Simulation summary

crystal	symmetry	system	theory	result
Cu	Fm$\bar{3}$m	substitutional-interstitial Al-O pair (Al on the Cu site), 108-site cell, d$_{pair}$ = 4.05 Å, 1 host neighbor in common, CN(O–Cu) = 6	r2SCAN	excess relaxation volume of the pair over the two separated defects combined -0.3 Å^3; maximum host-atom displacement 0.19 angstrom; Bader charge on Al 1.79 e; nearest Al–Cu separation 2.45 angstrom; off-center displacement of Al 0.04 angstrom; Bader charge on O -1.14 e
Al	Fm$\bar{3}$m	substitutional-interstitial Ru-H pair (Ru on the Al site), pair at 1.72 Å in a cell of 108 lattice sites, no bridging host atoms, 3 Al in the first shell of H	r2SCAN	excess relaxation volume of the pair over the two separated defects combined 1.1 Å^3; maximum host-atom displacement 0.08 angstrom; Bader charge on Ru -2.88 e; nearest Ru–Al separation 2.65 angstrom; off-center displacement of Ru 0.17 angstrom; Bader charge on H -0.90 e